Simulation summary

wurtzite GaN [#186], Cd replacing Ga adjacent to Mn replacing Ga, charge -1, spin 2, about Cs symmetry, nucleus: Ga with 4 N at 1.91 to 1.95 Å, 3.21 Å from the atom with the most spin, mean of 2 alike by PBEsol on HSE06 geometries -> nuclear quadrupole coupling constant (NQCC) of gallium-69 -11.2 MHz, local spin population from Voronoi analysis 0.010 electrons